Crystal	Symmetry	Method	Bulk modulus B0 [GPa]
monoclinic ordered Cd0.8Hg0.2S0.8Se0.2	#8	PBEsol	59
Ti2NiPd	Cmmm	r2SCAN	168
monoclinic Ba2SrZn3O6	#5	r2SCAN	95
tetragonal Ba5Mg4Ga	#123	PBEsol	19